Formula; Space group; Case; Theory; Remark; Result
θ-Al2O3; C2/m; Hf on Al's site, in its lowest form at each charge; HSE06; "the supercell may bias an open shell's anisotropy; not checked against measurements"; "CTL (0/-1) referenced to the valence band edge, cell volume changed hydrostatically by -1.5% 5.848 eV; CTL (0/-1) referenced to the valence band edge, cell volume changed hydrostatically by +1.5% 5.810 eV; ε(0/-1) − E_VBM at -2% biaxial (001) strain 5.818 eV; ε(0/-1) − E_VBM at +2% biaxial (001) strain 5.829 eV; CTL (0/-1) referenced to the valence band edge at -1% strain, uniaxial loading along [100] 5.862 eV; CTL (0/-1) referenced to the valence band edge at +1% strain, uniaxial loading along [100] 5.801 eV"
m-HfO2; -; Li_i–Al_Hf complex, in its lowest form at each charge; HSE06; "the supercell may bias an open shell's anisotropy; not checked against measurements"; "CTL (+1/0) referenced to the valence band edge, cell volume changed hydrostatically by -1.5% 0.616 eV; CTL (+1/0) referenced to the valence band edge, cell volume changed hydrostatically by +1.5% 0.687 eV; ε(+1/0) − E_VBM at -2% biaxial (001) strain 0.638 eV; ε(+1/0) − E_VBM at +2% biaxial (001) strain 0.711 eV; CTL (+1/0) referenced to the valence band edge at -1% strain, uniaxial loading along [100] 0.673 eV; CTL (+1/0) referenced to the valence band edge at +1% strain, uniaxial loading along [100] 0.615 eV"
beta-SiC; -; P_Si–O_C complex, in its lowest form at each charge; HSE06; "the pair may not be bound; not checked against measurements"; "CTL (+3/+2) referenced to the valence band edge, cell volume changed hydrostatically by -1.5% 0.328 eV; CTL (+3/+2) referenced to the valence band edge, cell volume changed hydrostatically by +1.5% 0.281 eV; charge transition level ε(+3/+2) relative to the VBM at -2% biaxial strain in the (001) plane, most favorable defect orientation 0.257 eV; charge transition level ε(+3/+2) relative to the VBM at +2% biaxial strain in the (001) plane, most favorable defect orientation 0.116 eV; (+3/+2) charge transition level above the VBM at -1% strain under uniaxial stress along [110], most favorable defect orientation 0.220 eV; (+3/+2) charge transition level above the VBM at +1% strain under uniaxial stress along [110], most favorable defect orientation 0.230 eV"
AlN (aluminum nitride); -; Si_Al–Mg_Al complex, in its lowest form at each charge; HSE06; not checked against measurements; "CTL (+1/0) referenced to the valence band edge, cell volume changed hydrostatically by -1.5% 0.224 eV; CTL (+1/0) referenced to the valence band edge, cell volume changed hydrostatically by +1.5% 0.253 eV; ε(+1/0) − E_VBM at -2% biaxial (001) strain 0.278 eV; ε(+1/0) − E_VBM at +2% biaxial (001) strain 0.183 eV; (+1/0) charge transition level above the VBM at -1% strain under uniaxial stress along [100], most favorable defect orientation 0.251 eV; (+1/0) charge transition level above the VBM at +1% strain under uniaxial stress along [100], most favorable defect orientation 0.226 eV"
InGaZnO4 (indium gallium zinc oxide); P2/m; H_i–Zn_Ga complex, with its cations ordered, in its lowest form at each charge; HSE06; "the supercell may bias an open shell's anisotropy; not checked against measurements"; "CTL (+1/0) referenced to the valence band edge, cell volume changed hydrostatically by -1.5% 0.112 eV; CTL (+1/0) referenced to the valence band edge, cell volume changed hydrostatically by +1.5% 0.206 eV; ε(+1/0) − E_VBM at -2% biaxial (001) strain 0.203 eV; ε(+1/0) − E_VBM at +2% biaxial (001) strain 0.093 eV; CTL (+1/0) referenced to the valence band edge at -1% strain, uniaxial loading along [100] 0.169 eV; CTL (+1/0) referenced to the valence band edge at +1% strain, uniaxial loading along [100] 0.148 eV"
monoclinic ZrO2; -; Va_O–Ge_Zr complex, in its lowest form at each charge; HSE06; "its two charges lie on unlike sites or axes; not checked against measurements"; "CTL (+2/0) referenced to the valence band edge, cell volume changed hydrostatically by -1.5% 3.186 eV; CTL (+2/0) referenced to the valence band edge, cell volume changed hydrostatically by +1.5% 3.094 eV; ε(+2/0) − E_VBM at -2% biaxial (001) strain 3.379 eV; CTL (+2/0) referenced to the valence band edge at -1% strain, uniaxial loading along [100] 3.165 eV; CTL (+2/0) referenced to the valence band edge at +1% strain, uniaxial loading along [100] 3.101 eV"